{"formula": "amorphous In-Ga-Zn oxide (In:Ga:Zn = 4:2:3)", "case": "O atom (bonded to 1 In and 2 Ga; to 2 In and 1 Ga without the defect; 3.94 Å from the defect) at an O vacancy (charge +2; the missing O was bonded to 1 In, 1 Ga and 2 Zn; nearest metals Zn at 2.3 Å, Zn at 2.3 Å, Ga at 2.9 Å, Ga at 3.2 Å and In at 3.7 Å)", "xc": "LAK on r2SCAN geometries", "remark": "such values missed their lab check; a learned potential made the glass; includes a lasting rearrangement of the glass", "quadrupole coupling C_Q of ¹⁷O [MHz]": 4.00}
{"formula": "amorphous Ga2O3", "case": "O atom (bonded to 3 Ga; 3.17 Å from the defect) at an O vacancy holding two H (charge +2; as one H on metal and a hydroxyl; the missing O was bonded to 3 Ga; nearest metals Ga at 1.8 Å, Ga at 1.9 Å, Ga at 2.2 Å, Ga at 2.8 Å and Ga at 2.9 Å)", "xc": "DFT-r2SCAN", "remark": "not checked against measurements; a learned potential made the glass; without the cell's charged background, about 0.2 eV higher per unit of positive charge; with the core hole its sign may differ", "initial-state O 1s binding-energy shift (relative to its element's mean in the defect-free film) [eV]": 0.56, "initial-state O 1s binding-energy shift (relative to the same atom without the defect) [eV]": 0.16}
{"formula": "Al2O3 on Al0.25Ga0.75N(0001)", "case": "O atom (bonded to 3 Al at 1.83 to 1.90 Å; 2.5 Å from the defect's centre; 1.3 Å into the amorphous Al2O3 from the interface at the N face (000-1) of Al0.25Ga0.75N) at an O vacancy (charge 0; 3.2 Å into the amorphous Al2O3 from the interface at the N face (000-1) of Al0.25Ga0.75N) in a stack", "xc": "r2SCAN ΔSCF on HSE06 geometries", "remark": "atoms' shifts narrowly missed their lab check; one small model of the interface; the glass has partly ordered", "core-level O 1s binding-energy shift (relative to the mean line inside the amorphous Al2O3 without the defect) [eV]": 0.23}
{"formula": "gas-phase reaction NbEt5 + NH3 → NbEt4(NH2) + C2H6", "xc": "ωB97M(2)//PBE0-D3(BJ)", "remark": "not checked against measurements; the barrier from the reactants' complex may be much higher", "activation enthalpy at 298 K (one step, from separated reactants) [kJ/mol]": 52.2}
{"formula": "hydroxylated α-Al2O3(0001) at 15.3 bridging OH per 100 Å², after replacing 0.7 OH per 100 Å² by Cl", "case": "1.37 nm² supercell", "xc": "RPBE//r2SCAN+rVV10", "shift of the vacuum level from the unmodified surface (against the potential deep in the slab) [eV]": 0.56}
{"formula": "monoclinic hafnium dioxide", "case": "complex of a vacancy on the O sublattice and Si at the Hf position, q = 0, 3-fold coordinated O site, host O–Hf bond lengths 2.04–2.14 Å", "xc": "DFT-r2SCAN", "Bader charge of O (one atom 4.0 Å from the defect's centre) [e]": -1.36, "Bader charge of O (one atom 5.1 Å from the defect's centre) [e]": -1.34}
{"formula": "electron-induced loss of a singly charged bromine cation from gas-phase VBr2 leaving neutral VBr and 2 free electrons", "xc": "r2SCAN-D4//ωB97X-D3(BJ)", "remark": "not checked against measurements", "thermochemical threshold energy at 0 K [eV]": 15.94}
{"formula": "SiHCl* → SiH* + Cl* on Ru(0001)", "xc": "RPBE//rev-vdW-DF2", "remark": "not checked against measurements", "reaction energy (each species adsorbed separately) [eV]": -0.15}
{"formula": "reaction of OH⁻ with Ge(GeH3)(OH)2-H (a germanium cluster model) in water that breaks the Ge–H bond", "case": "microsolvated by 3 extra waters, 1 mol/L etchant, associative route", "xc": "PBE0-D3(BJ)/SMD//B3LYP-D4", "remark": "this method missed its lab check", "Gibbs energy of the product complex relative to the separated reactants (25 °C) [kJ/mol]": -1.3}
{"formula": "the reaction HCN* → CH* + N* on Ni/Si-terminated NiSi(010) (axes b < a < c)", "xc": "harmonic transition-state theory on r2SCAN+rVV10//rev-vdW-DF2", "remark": "the same calculation in rev-vdW-DF2 missed its lab check on barriers", "log10 of the forward rate constant in s⁻¹ (200 °C)": 0.4, "log10 of the forward rate constant in s⁻¹ (300 °C)": 2.5, "log10 of the forward rate constant in s⁻¹ (400 °C)": 4.1, "log10 of the backward rate constant in s⁻¹ (300 °C, per site at unit coverages)": -5.3, "log10 of the reaction probability per collision from the gas (300 °C)": 0.0}
{"formula": "a-In–Ga–Zn–O with cation ratio In:Ga:Zn = 2:2:1", "case": "In atom (bonded to 5 O and 1 H; to 6 O without the defect; 1.93 Å from the defect) at interstitial H (charge -1; as H on metal; nearest metals Zn at 1.6 Å, In at 1.9 Å, In at 3.0 Å, Zn at 3.3 Å and Zn at 3.3 Å)", "xc": "HSE06 on r2SCAN geometries", "remark": "such values missed their lab check, which had only other elements; a learned potential made the glass; usually not the lowest form at this charge; includes a lasting rearrangement of the glass", "quadrupole coupling C_Q of ¹¹⁵In [MHz]": -143}
{"formula": "pristine TiN(100)", "case": "surface Ti atom (bonded to 5 N, and to C of the adsorbate; level with the adsorbate-free surface's top heavy atom) beside intact adsorbed MeCHO, surface coverage 0.86 nm⁻²", "xc": "PBEsol ΔSCF on r2SCAN+rVV10 geometries", "remark": "its lab check passed, but had no case like this; its calibration, in a metal, may not carry over", "core-level Ti 2p3/2 binding energy (from the Fermi level, calibrated to one measured line) [eV]": 454.88}